Calculated properties

When V₁₂Al₃Sn (space group No. 202) is calculated with PBEsol, the calculated band gap Eg is 0.00 eV.
We ran HSE06 on the (11-20) surface of IrRhNi2Al4 (space group R-3m) (6.2 Å film) and found that its calculated band gap Eg is 0.00 eV.
When ZrTiMn₄ (space group No. 164) is calculated with HSE06, the calculated band gap Eg is 0.00 eV.
We ran HSE12 on the (010) surface of Ba₂CaAg₂S₄ (space group No. 12) (8.1 Å film) and found that its calculated band gap Eg is 2.17 eV.